Calculated properties

Au2Ag2SnSb [R3m]; SG4; average DOS within approximately ±0.2 eV of the Fermi level: 0.311 states/eV per atom
RhTi₃ [Pm-3n]; LDA; average DOS within approximately ±0.2 eV of the Fermi level: 1.444 states/eV per atom